NbO2 (P21/c), electrons
functional: HSE06 + SOC
thermoelectric power (TEP) at 600 K with doping of 1e+18 per cubic centimetre: -722 μV/K
thermoelectric power (TEP) at 600 K with doping of 1e+19 per cubic centimetre: -526 μV/K
thermoelectric power (TEP) at 600 K with doping of 1e+20 per cubic centimetre: -327 μV/K
thermoelectric power (TEP) at 600 K with doping of 1e+21 per cubic centimetre: -126 μV/K

Ca2PtO4 (Pbam, #55), free carriers (electrons)
functional: HSE06 + SOC
thermoelectric power (TEP) at 600 K with doping of 1e+18 per cubic centimetre: -728 μV/K
thermoelectric power (TEP) at 600 K with doping of 1e+19 per cubic centimetre: -529 μV/K
thermoelectric power (TEP) at 600 K with doping of 1e+20 per cubic centimetre: -332 μV/K
thermoelectric power (TEP) at 600 K with doping of 1e+21 per cubic centimetre: -146 μV/K

YAgS2 (P3m1), electrons
functional: HSE06 + SOC
thermoelectric power (TEP) at 600 K with doping of 1e+18 per cubic centimetre: -722 μV/K
thermoelectric power (TEP) at 600 K with doping of 1e+19 per cubic centimetre: -524 μV/K
thermoelectric power (TEP) at 600 K with doping of 1e+20 per cubic centimetre: -328 μV/K
thermoelectric power (TEP) at 600 K with doping of 1e+21 per cubic centimetre: -151 μV/K

Sr2BiGaO6 (I4/m, #87), p-type transport
functional: r²SCAN + SOC
remark: The undoped crystal's own electrons and holes change the coefficient by 10 μV/K or more up to 10¹⁹ per cm³ at 900 K, and the second set's often at heavier doping and lower temperature too. Those values hang on the gap, and on giving electrons and holes the same relaxation time. r2SCAN usually makes a gap too narrow. HSE06 gives these bands a gap of 1.80 eV
thermoelectric power (TEP) at 600 K with doping of 1e+18 per cubic centimetre: 811 μV/K
thermoelectric power (TEP) at 600 K with doping of 1e+19 per cubic centimetre: 614 μV/K
thermoelectric power (TEP) at 600 K with doping of 1e+20 per cubic centimetre: 415 μV/K
thermoelectric power (TEP) at 600 K with doping of 1e+21 per cubic centimetre: 218 μV/K

Hf3Pt4Bi2Sb2 (I-42m), holes
functional: HSE06 + SOC
thermoelectric power (TEP) at 600 K with doping of 1e+18 per cubic centimetre: 616 μV/K
thermoelectric power (TEP) at 600 K with doping of 1e+19 per cubic centimetre: 423 μV/K
thermoelectric power (TEP) at 600 K with doping of 1e+20 per cubic centimetre: 233 μV/K
thermoelectric power (TEP) at 600 K with doping of 1e+21 per cubic centimetre: 83 μV/K

As2Se2S (C2/m), holes
functional: r²SCAN + SOC
remark: The undoped crystal's own electrons and holes change the coefficient by 10 μV/K or more up to 10¹⁹ per cm³ at 900 K, and the second set's often at heavier doping and lower temperature too. Those values hang on the gap, and on giving electrons and holes the same relaxation time. r2SCAN usually makes a gap too narrow. HSE06 gives these bands a gap of 1.18 eV
thermoelectric power (TEP) at 600 K with doping of 1e+18 per cubic centimetre: 657 μV/K
thermoelectric power (TEP) at 600 K with doping of 1e+19 per cubic centimetre: 460 μV/K
thermoelectric power (TEP) at 600 K with doping of 1e+20 per cubic centimetre: 268 μV/K
thermoelectric power (TEP) at 600 K with doping of 1e+21 per cubic centimetre: 100 μV/K

RbAu3Se2 (P-3m1, #164), p-type transport
functional: r²SCAN + SOC
thermoelectric power (TEP) at 600 K with doping of 1e+18 per cubic centimetre: 555 μV/K
thermoelectric power (TEP) at 600 K with doping of 1e+19 per cubic centimetre: 360 μV/K
thermoelectric power (TEP) at 600 K with doping of 1e+20 per cubic centimetre: 186 μV/K
thermoelectric power (TEP) at 600 K with doping of 1e+21 per cubic centimetre: 66 μV/K

Ag3In(PO4)2 (C2/m, #12), p-type transport
functional: HSE06 + SOC
thermoelectric power (TEP) at 600 K with doping of 1e+18 per cubic centimetre: 767 μV/K
thermoelectric power (TEP) at 600 K with doping of 1e+19 per cubic centimetre: 569 μV/K
thermoelectric power (TEP) at 600 K with doping of 1e+20 per cubic centimetre: 371 μV/K
thermoelectric power (TEP) at 600 K with doping of 1e+21 per cubic centimetre: 173 μV/K

Cs2Li14Pb3O14 (Immm, #71), p-type transport
functional: r²SCAN + SOC
thermoelectric power (TEP) at 600 K with doping of 1e+18 per cubic centimetre: 803 μV/K
thermoelectric power (TEP) at 600 K with doping of 1e+19 per cubic centimetre: 605 μV/K
thermoelectric power (TEP) at 600 K with doping of 1e+20 per cubic centimetre: 407 μV/K
thermoelectric power (TEP) at 600 K with doping of 1e+21 per cubic centimetre: 217 μV/K

beta-K2SO4-type dibarium silicate, p-type transport
functional: r²SCAN + SOC
thermoelectric power (TEP) at 600 K with doping of 1e+18 per cubic centimetre: 811 μV/K
thermoelectric power (TEP) at 600 K with doping of 1e+19 per cubic centimetre: 613 μV/K
thermoelectric power (TEP) at 600 K with doping of 1e+20 per cubic centimetre: 414 μV/K
thermoelectric power (TEP) at 600 K with doping of 1e+21 per cubic centimetre: 215 μV/K

Ag2Al2SeS3 (C2, #5), free carriers (electrons)
functional: r²SCAN + SOC
thermoelectric power (TEP) at 600 K with doping of 1e+18 per cubic centimetre: -394 μV/K
thermoelectric power (TEP) at 600 K with doping of 1e+19 per cubic centimetre: -205 μV/K
thermoelectric power (TEP) at 600 K with doping of 1e+20 per cubic centimetre: -67 μV/K

CaCuSb (P63/mmc), holes
functional: r²SCAN + SOC
remark: The undoped crystal's own electrons and holes change the coefficient by 10 μV/K or more up to 10¹⁹ per cm³ at 300 K, up to 10²⁰ at 600 K and up to 10²⁰ at 900 K, and the second set's often at heavier doping and lower temperature too. Those values, of which some even have their sign reversed, hang on the overlap, and on giving electrons and holes the same relaxation time. r2SCAN can close a real gap. HSE06 gives these bands a gap of 0.11 eV
thermoelectric power (TEP) at 600 K with doping of 1e+18 per cubic centimetre: -24 μV/K
thermoelectric power (TEP) at 600 K with doping of 1e+19 per cubic centimetre: -13 μV/K
thermoelectric power (TEP) at 600 K with doping of 1e+20 per cubic centimetre: 60 μV/K

Sr6ScAl(BO3)6 (R-3), holes
functional: HSE06 + SOC
remark: The holes are so heavy that they may hop rather than move in bands, which the calculation assumes
thermoelectric power (TEP) at 600 K with doping of 1e+18 per cubic centimetre: 844 μV/K
thermoelectric power (TEP) at 600 K with doping of 1e+19 per cubic centimetre: 645 μV/K
thermoelectric power (TEP) at 600 K with doping of 1e+20 per cubic centimetre: 447 μV/K
thermoelectric power (TEP) at 600 K with doping of 1e+21 per cubic centimetre: 248 μV/K

Sn2Nb2O7 (C2/m, #12), free carriers (electrons)
functional: HSE06 + SOC
thermoelectric power (TEP) at 600 K with doping of 1e+18 per cubic centimetre: -721 μV/K
thermoelectric power (TEP) at 600 K with doping of 1e+19 per cubic centimetre: -523 μV/K
thermoelectric power (TEP) at 600 K with doping of 1e+20 per cubic centimetre: -329 μV/K
thermoelectric power (TEP) at 600 K with doping of 1e+21 per cubic centimetre: -160 μV/K

La3TaO7 (P-1), holes
functional: HSE06 + SOC
remark: The holes are so heavy that they may hop rather than move in bands, which the calculation assumes
thermoelectric power (TEP) at 600 K with doping of 1e+18 per cubic centimetre: 819 μV/K
thermoelectric power (TEP) at 600 K with doping of 1e+19 per cubic centimetre: 621 μV/K
thermoelectric power (TEP) at 600 K with doping of 1e+20 per cubic centimetre: 423 μV/K
thermoelectric power (TEP) at 600 K with doping of 1e+21 per cubic centimetre: 225 μV/K

Cs2NaAsO4 (P21/m), electrons
functional: r²SCAN + SOC
thermoelectric power (TEP) at 600 K with doping of 1e+18 per cubic centimetre: -471 μV/K
thermoelectric power (TEP) at 600 K with doping of 1e+19 per cubic centimetre: -276 μV/K
thermoelectric power (TEP) at 600 K with doping of 1e+20 per cubic centimetre: -109 μV/K

Zn2TeSe (I-42d), electrons
functional: HSE06 + SOC
thermoelectric power (TEP) at 600 K with doping of 1e+18 per cubic centimetre: -322 μV/K
thermoelectric power (TEP) at 600 K with doping of 1e+19 per cubic centimetre: -144 μV/K
thermoelectric power (TEP) at 600 K with doping of 1e+20 per cubic centimetre: -46 μV/K

Ga4SnO8 (C2/m), electrons
functional: HSE06 + SOC
thermoelectric power (TEP) at 600 K with doping of 1e+18 per cubic centimetre: -423 μV/K
thermoelectric power (TEP) at 600 K with doping of 1e+19 per cubic centimetre: -231 μV/K
thermoelectric power (TEP) at 600 K with doping of 1e+20 per cubic centimetre: -79 μV/K

IrSbS (Pca21, #29), free carriers (electrons)
functional: HSE06 + SOC
thermoelectric power (TEP) at 600 K with doping of 1e+18 per cubic centimetre: -532 μV/K
thermoelectric power (TEP) at 600 K with doping of 1e+19 per cubic centimetre: -336 μV/K
thermoelectric power (TEP) at 600 K with doping of 1e+20 per cubic centimetre: -156 μV/K
thermoelectric power (TEP) at 600 K with doping of 1e+21 per cubic centimetre: -77 μV/K

Bi3SbSe6 (P21/m, #11), free carriers (electrons)
functional: HSE06 + SOC
thermoelectric power (TEP) at 600 K with doping of 1e+18 per cubic centimetre: -531 μV/K
thermoelectric power (TEP) at 600 K with doping of 1e+19 per cubic centimetre: -335 μV/K
thermoelectric power (TEP) at 600 K with doping of 1e+20 per cubic centimetre: -150 μV/K
thermoelectric power (TEP) at 600 K with doping of 1e+21 per cubic centimetre: -47 μV/K

Pt5AlP (P4/mmm, #123), free carriers (electrons)
functional: HSE06 + SOC
thermoelectric power (TEP) at 600 K with doping of 1e+18 per cubic centimetre: 1 μV/K
thermoelectric power (TEP) at 600 K with doping of 1e+19 per cubic centimetre: 1 μV/K
thermoelectric power (TEP) at 600 K with doping of 1e+20 per cubic centimetre: 0 μV/K
thermoelectric power (TEP) at 600 K with doping of 1e+21 per cubic centimetre: -7 μV/K

AgCu2PS4 (Pmn21, #31), p-type transport
functional: HSE06 + SOC
thermoelectric power (TEP) at 600 K with doping of 1e+18 per cubic centimetre: 572 μV/K
thermoelectric power (TEP) at 600 K with doping of 1e+19 per cubic centimetre: 376 μV/K
thermoelectric power (TEP) at 600 K with doping of 1e+20 per cubic centimetre: 200 μV/K
thermoelectric power (TEP) at 600 K with doping of 1e+21 per cubic centimetre: 107 μV/K

Ba2MgAsP (Cmc21, #36), free carriers (electrons)
functional: HSE06 + SOC
thermoelectric power (TEP) at 600 K with doping of 1e+18 per cubic centimetre: -505 μV/K
thermoelectric power (TEP) at 600 K with doping of 1e+19 per cubic centimetre: -310 μV/K
thermoelectric power (TEP) at 600 K with doping of 1e+20 per cubic centimetre: -138 μV/K
thermoelectric power (TEP) at 600 K with doping of 1e+21 per cubic centimetre: -63 μV/K

TlAgI2 (I4/mcm, #140), p-type transport
functional: r²SCAN + SOC
thermoelectric power (TEP) at 600 K with doping of 1e+18 per cubic centimetre: 702 μV/K
thermoelectric power (TEP) at 600 K with doping of 1e+19 per cubic centimetre: 505 μV/K
thermoelectric power (TEP) at 600 K with doping of 1e+20 per cubic centimetre: 316 μV/K
thermoelectric power (TEP) at 600 K with doping of 1e+21 per cubic centimetre: 148 μV/K

KNaSO4 (P3m1, #156), free carriers (electrons)
functional: r²SCAN + SOC
thermoelectric power (TEP) at 600 K with doping of 1e+18 per cubic centimetre: -507 μV/K
thermoelectric power (TEP) at 600 K with doping of 1e+19 per cubic centimetre: -311 μV/K
thermoelectric power (TEP) at 600 K with doping of 1e+20 per cubic centimetre: -134 μV/K

AgIn2AsTe2 (I-4m2, #119), p-type transport
functional: HSE06 + SOC
thermoelectric power (TEP) at 600 K with doping of 1e+18 per cubic centimetre: 352 μV/K
thermoelectric power (TEP) at 600 K with doping of 1e+19 per cubic centimetre: 332 μV/K
thermoelectric power (TEP) at 600 K with doping of 1e+20 per cubic centimetre: 176 μV/K
thermoelectric power (TEP) at 600 K with doping of 1e+21 per cubic centimetre: 77 μV/K

Mg3CdTe4 (P-43m, #215), p-type transport
functional: HSE06 + SOC
thermoelectric power (TEP) at 600 K with doping of 1e+18 per cubic centimetre: 621 μV/K
thermoelectric power (TEP) at 600 K with doping of 1e+19 per cubic centimetre: 424 μV/K
thermoelectric power (TEP) at 600 K with doping of 1e+20 per cubic centimetre: 233 μV/K
thermoelectric power (TEP) at 600 K with doping of 1e+21 per cubic centimetre: 89 μV/K

zirconium(IV) molybdate (C2/c, #15), p-type transport
functional: HSE06 + SOC
thermoelectric power (TEP) at 600 K with doping of 1e+18 per cubic centimetre: 797 μV/K
thermoelectric power (TEP) at 600 K with doping of 1e+19 per cubic centimetre: 599 μV/K
thermoelectric power (TEP) at 600 K with doping of 1e+20 per cubic centimetre: 401 μV/K
thermoelectric power (TEP) at 600 K with doping of 1e+21 per cubic centimetre: 209 μV/K

defect chalcopyrite zinc indium telluride, free carriers (electrons)
functional: r²SCAN + SOC
thermoelectric power (TEP) at 600 K with doping of 1e+18 per cubic centimetre: -482 μV/K
thermoelectric power (TEP) at 600 K with doping of 1e+19 per cubic centimetre: -304 μV/K
thermoelectric power (TEP) at 600 K with doping of 1e+20 per cubic centimetre: -176 μV/K
thermoelectric power (TEP) at 600 K with doping of 1e+21 per cubic centimetre: -83 μV/K

Ca2ZrSi4O12 (P21/m, #11), p-type transport
functional: HSE06 + SOC
thermoelectric power (TEP) at 600 K with doping of 1e+18 per cubic centimetre: 760 μV/K
thermoelectric power (TEP) at 600 K with doping of 1e+19 per cubic centimetre: 562 μV/K
thermoelectric power (TEP) at 600 K with doping of 1e+20 per cubic centimetre: 364 μV/K
thermoelectric power (TEP) at 600 K with doping of 1e+21 per cubic centimetre: 169 μV/K

BaSnTeO6 (P-31c, #163), free carriers (electrons)
functional: r²SCAN + SOC
thermoelectric power (TEP) at 600 K with doping of 1e+18 per cubic centimetre: -487 μV/K
thermoelectric power (TEP) at 600 K with doping of 1e+19 per cubic centimetre: -292 μV/K
thermoelectric power (TEP) at 600 K with doping of 1e+20 per cubic centimetre: -124 μV/K

terbium titanate (Fd-3m, #227), p-type transport
functional: HSE06
thermoelectric power (TEP) at 600 K with doping of 1e+18 per cubic centimetre: 779 μV/K
thermoelectric power (TEP) at 600 K with doping of 1e+19 per cubic centimetre: 581 μV/K
thermoelectric power (TEP) at 600 K with doping of 1e+20 per cubic centimetre: 383 μV/K
thermoelectric power (TEP) at 600 K with doping of 1e+21 per cubic centimetre: 188 μV/K